Computed values

Sc4C2BiS (P-6m2) was studied in r²SCAN, where its Sc–C nearest-neighbor distance equals 2.29 Å, its Sc–S nearest-neighbor distance equals 2.65 Å and its Sc–Bi nearest-neighbor distance equals 3.19 Å.

Within r2SCAN+U+rVV10 shifted to the HSE06 gap, Cd2 Cl9 Cr1 Rb3 (C2/m) is found to have a static index of refraction (electronic only) of 1.77, an ε_inf of 3.15, a RI at 589 nm of 1.87, a static electronic birefringence of 0.048, a refractive-index anisotropy at 589 nm of 0.198 and a direct-transition absorption onset at α = 1 × 10⁴ cm⁻¹ of 2.24 eV.

Within r²SCAN, Cd2 Ga1 Pt1 (P6_3/mmc) is found to have a ρ × λ (worst axis) of 51.4 ×10⁻¹⁶ Ω m².

Within r2SCAN+rVV10, Cl6 Cs2 Pb1 Pd1 (Fm-3m) is found to have a main component Vzz of the EFG tensor at Cl of 14.8 ×10²¹ V/m², a (Vxx − Vyy)/Vzz at the Cl site of 0.00, an absolute value of the nuclear quadrupole coupling constant of chlorine of 29.2 MHz and a highest Cl NQR frequency of 14.6 MHz.

Ga3 Mg2 Zn2 (C2/m) was studied in r²SCAN, where its rigidity modulus equals 17.9 GPa, its elastic modulus equals 48.9 GPa, its Poisson's ratio ν equals 0.37, its calculated density equals 5.17 g/cm3, its B equals 61.2 GPa and its universal anisotropy factor AU equals 2.0.

Within r²SCAN, Ag2 Al1 La6 (Immm) is found to have a μ0M of 0.013 T and a spin polarisation at the Fermi level of 2 %.

Within r²SCAN, K3SrPu2O9 (Cm) is found to have a net magnetic moment μ of 0.1 μB per atom.

Within r²SCAN, Ge2 Mg1 Na4 Se6 (C2) is found to have a Ge 4s orbital occupancy per atom of 1.3, a centroid of the occupied Ge 4s PDOS (E_VBM = 0) of -8.95 eV, a Ge 4p orbital occupancy per atom of 2.4, a Se 4p orbital occupancy per atom of 4.9 and a centroid of the occupied Se 4p PDOS (E_VBM = 0) of -1.65 eV.